formula, space group, system, functional, remark, result
amorphous SiO2 with 4.1 OH/nm², -, "(cyclopentadienyl)tris(dimethylamido)hafnium adsorbed on a full inhibitor layer of butyltrihydroxysilane (bound by Si(nBu)(OH)3 + H* → SiC4H11O2* + H2O; 2.8 per nm²), 1.45 nm² surface unit cell, gas-phase pressure of 10 Pa", transition-state theory on rev-vdW-DF2//r²SCAN+rVV10, not checked against measurements; one patch of a glass that a learned potential made; the slab has a lower form; with estimated vibrations, "common logarithm of the fraction of sites occupied by the intact molecule at equilibrium at 250 °C, disregarding reactions -7.7"
amorphous HfO2 with 6.7 OH/nm², -, "reaction O-H* + O-Hf(C5H5)(NMe2)2* → (O)2Hf(C5H5)(NMe2)* + HNMe2 (later ligand exchange; following O-H* + HfCp(NMe2)3 → O-Hf(C5H5)(NMe2)2* + HNMe2; the grafted Hf is bonded to one O and one OH of the surface), lateral cell area of 1.19 nm²", HSE06-D3(BJ)//r²SCAN+rVV10, not checked against measurements; includes a rearrangement after desorption; one patch of a glass that a learned potential made, E_des of the gaseous product -0.33 eV
gas-phase dissociative ionization e⁻ + SiF2(OEt) → SiF2 + OEt⁺ (rearranged) + 2 e⁻, -, -, B2GP-PLYP-D3(BJ)//ωB97X-D3(BJ), not checked against measurements, minimum energy thermochemically required for the reaction at 0 K 9.21 eV
amorphous InGaZnO4 with a low mass density of 5.24 g cm⁻³, -, "O atom (bonded to 2 Ga and 1 Zn; 2.28 Å from the defect) at interstitial H (charge -1; as a hydroxyl; nearest metals Zn at 2.4 Å, Ga at 2.6 Å, In at 2.6 Å, In at 2.7 Å and Ga at 2.9 Å)", LAK on r²SCAN geometries, "such values missed their lab check; a learned potential made the glass; metals trap two of the electrons, and in HSE06 such forms are almost never as stable as charge +1", ¹⁷O quadrupole coupling constant (C_Q) 4.47 MHz
wurtzite ZnO, "P63mc, No. 186", "N_O center, -1 charge state, 1 × 10²⁰ defects per cm³, excluding phonon scattering by free carriers", HSE06 (partly with r²SCAN force constants) + T-matrix and Boltzmann transport, the same calculation in r2SCAN missed its lab check on dopants that give free carriers, average inverse relaxation time for phonon-defect scattering at 1.5 THz (mass term only) 0.00064 ns⁻¹; average inverse relaxation time for phonon-defect scattering at 2 THz (mass term only) 0.0019 ns⁻¹; average inverse relaxation time for phonon-defect scattering at 3 THz (mass term only) 0.014 ns⁻¹; average inverse relaxation time for phonon-defect scattering at 4 THz (mass term only) 0.015 ns⁻¹
gaseous RhCp(CO)(py)⁺, -, "doublet, cation of: carbonyl(cyclopentadienyl)(pyridine)rhodium", ωB97X-D3(BJ), -, Hirshfeld charge on Rh 0.37 e; Cp ligand charge (Hirshfeld) 0.22 e; CO ligand charge (Hirshfeld) 0.07 e; Hirshfeld charge on the pyridine ligand 0.34 e; Rh Hirshfeld spin population 0.61; Hirshfeld spin population of the cyclopentadienyl (Cp) group 0.30
unimolecular gas-phase decomposition of CF3OCF3 to CF3O + CF3, -, parent molecule: bis(trifluoromethyl) ether, B2GP-PLYP-D3(BJ)//ωB97X-D3(BJ), not checked against measurements, bond cleavage energy at 0 K 4.43 eV
"Ge-substituted tetragonal MoSi2(110) (one Mo site, 2.3 Å below the Mo/Si-terminated surface)", -, -, rev-vdW-DF2, "this method missed its lab check on pure metals; metastable, as a structure with a displaced host atom lies lower", "E_sub (Ge replacing Mo, solid Ge and Mo as references) 3.82 eV; energy of segregation from the corresponding site 4.6 Å deep to this site (negative if favorable) -0.98 eV"
Si(110) with one H on every top Si atom after H→F exchange of 4.8 per nm², -, A = 1.25 nm² per surface cell, r²SCAN+rVV10, from a provisional projection, "mean ICOHP for F-Si pairs where the added F binds to 1 Si -7.92 eV; mean BO(F–Si) by ICOBI, added F bonded to 1 Si 0.65"
wz-AlN, -, "(0001) epitaxial film, -3% biaxial strain, polarization reversal of 48 formula units along the lowest path found without constraints", HSE06 on r²SCAN+rVV10 geometries, -, calculated E_g (at the transition state) 5.5 eV
Σ19 (331)[1-10] symmetric tilt grain boundary in fcc Al, -, -, PBEsol, the same calculation in r2SCAN missed its lab check, grain boundary energy per unit area 0.537 J/m2
Mo(110) (clean), -, "band of the up-and-down vibration of H bonded to three Mo (mixed with the in-plane vibration of H bonded to three Mo; one mode per cell) at the reacting site before the step Br* + H* → HBr (earlier: HBr dissociates at a bond to H), A_cell = 1.1 nm²", r²SCAN+rVV10, -, band composition (share of the assigned motion) 69 %